When B4N3Ti5 (P-3m1) is calculated with PBE, the ρ is 4.95 g/cc, the E_compound − E_competing phases is 27 meV per atom, the cohesive energy per atom is 6.97 eV/atom and the DOS at E_F is 0.40 per eV per atom.
When GaNaSe4Zn2 (R-3m) is calculated with r2SCAN+rVV10, the ΔH_f is -0.84 eV/atom.